Simulation summary

With r2SCAN meta-GGA, we obtain for strontium-doped R3m InGaZnO₄ with a dopant concentration of 1.4×10²¹ cm⁻³ (11.1% of the zinc sites) (Ga and Zn in different layers, q = 0 dopant with periodic images, r2SCAN lattice of the undoped host, site point group m) (remark: not checked against measurements; the cell's shape limits the site symmetry) a mean radius R1 of the first coordination shell of Sr of 2.297 angstrom, a length of the shortest bond to strontium of 2.248 angstrom, a largest distance from Sr to a nearest neighbor of 2.315 angstrom, a magnitude of the Sr off-centring from the lattice site of 0.09 angstrom and a mean NN distance dNN of the replaced atom (undoped host) of 1.987 angstrom.